Calculated properties

## TlAsP₂S₆ in P2₁, monoclinic
PBEsol results
mean electron mass: 0.44 electron masses

## C₅FeO₅ in C2/c, monoclinic
HSE06+D3 results
mean electron mass: 3.32 electron masses

## PtS in P4₂/mmc, tetragonal
PBEsol results
mean electron mass: 1.10 electron masses

## C₇H₅Br₂NO₂ in P-1, triclinic, +2% uniaxial strain along [010]
rVV10 results
remark: doubtful
mean electron mass: 6.14 electron masses

## CdS in P3m1, trigonal
PBEsol results
mean electron mass: 0.12 electron masses
lab value: CdS (P63mc): electron mass = 0.21 m_e (average weighted mass)

## SnGe₄S₂Te₃ in Cm, monoclinic
PBEsol results
remark: doubtful: the gap is so narrow that the bands may be inverted
mean electron mass: 0.12 electron masses

## Na₂ThSb₂ in P-3m1, trigonal, +2.25% shear strain between [1-100] and [11-20]
r2SCAN results
remark: doubtful
mean electron mass: 0.65 electron masses

## Al6GaP4As3 in R3m
PBEsol results
mean electron mass: 0.33 electron masses

## ZnGa₂SSe₃ in P1, triclinic
PBEsol results
mean electron mass: 0.15 electron masses

## Pb3MgS4 in P4/mmm
SCAN results
mean electron mass: 0.17 electron masses

## Hf₂PtS₂Se₄ in Cm, monoclinic, -1% uniaxial strain along [001]
r2SCAN+D3(BJ) results
mean electron mass: 1.41 electron masses

## AgPbSeF in P4/nmm, tetragonal, +1% biaxial strain in the (001) plane
PBEsol results
remark: doubtful: two programs disagree under PBEsol
mean electron mass: 0.31 electron masses

## RuO₄ in C2/c, monoclinic, -1% biaxial strain in the (001) plane
rev-vdW-DF2 results
mean electron mass: 2.48 electron masses

## Cd₂LuSbO₆ in C2/m, monoclinic, on the lattice of Ca2LuSbO6
PBEsol results
mean electron mass: 0.22 electron masses

## BaAl₂Ga₂O₇ in P6₃/m, hexagonal, at 4.5 GPa
r2SCAN+rVV10 results
mean electron mass: 0.40 electron masses

## C2H3InClN in P21/m, at 0.5 GPa
TPSS results
mean electron mass: 0.11 electron masses

## SrTaCl₇ in P2₁/m, monoclinic
PBEsol results
remark: doubtful
mean electron mass: 1.91 electron masses

## 4H-SiC in P6₃mc, hexagonal, +3.6% shear strain between [1-100] and [0001]
PBEsol results
mean electron mass: 0.35 electron masses
lab value: unstrained SiC (4H, P63mc): electron mass = 0.36 m_e (conductivity)

## Se in C2/c, monoclinic, -0.5% biaxial strain in the (001) plane
r2SCAN+D3(BJ) results
mean electron mass: 0.77 electron masses

## CsMnBiCl₆ in P312, trigonal
PBEsol results
remark: doubtful
mean electron mass: 6.57 electron masses

## CSe2 in Pa-3, at 0.5 GPa
LDA results
mean electron mass: 1.31 electron masses

## C₁₀H₁₀F₆IN₂P in C2/m, monoclinic, -0.5% biaxial strain in the (100) plane
r2SCAN+D3(BJ) results
remark: doubtful
mean electron mass: 2.42 electron masses

## C₆H₁₀N₂O₄ in Ibam, orthorhombic, at 6 GPa
r2SCAN+D3(BJ) results
mean electron mass: 2.50 electron masses

## NaCl₃ in R-3m, rhombohedral, +1% uniaxial strain along [1-100]
HSE06 results
mean electron mass: 0.75 electron masses